Computed values

Crystal; Symmetry; System; Theory; Computed energy band gap [eV]
triclinic C10H12P2O4; P-1, triclinic; external pressure of 1 GPa; HSE06+D3; 4.7